Simulation summary

r²SCAN+DMFT at 600 K predicts that V3O7 (trivanadium heptoxide) [I4/mmm, #139] has a sensitivity of the electrical resistivity to a factor-of-ten decrease in the assumed scattering rate of 48 %.
r²SCAN+DMFT at 600 K predicts that Mg2MnCu3Sb3 [Imm2, #44] (double counting: following, bands: r2scan, kelvin: 600) has a sensitivity of the electrical resistivity to a factor-of-ten decrease in the assumed scattering rate of 84 %.
r²SCAN+DMFT at 600 K with J = 0.3 eV and a fixed double counting predicts that L12 FeNi3 (j: 0.3, double counting: fixed, bands: r2scan, kelvin: 600) has a sensitivity of the electrical resistivity to a factor-of-ten decrease in the assumed scattering rate of 51 %.
r²SCAN+DMFT at 600 K with a fixed double counting gives Ho3MnNi4Sb4 [P-43m, #215] (double counting: fixed, bands: r2scan, kelvin: 600) a sensitivity of the electrical resistivity to a factor-of-ten decrease in the assumed scattering rate of 31 %, a paramagnetic-state power factor at 600 K from dynamical mean-field theory of 0.0 μW/(cm K²) and an electronic thermal conductivity κe in the paramagnetic state at 600 K from DMFT of 5.6 W m-1 K-1.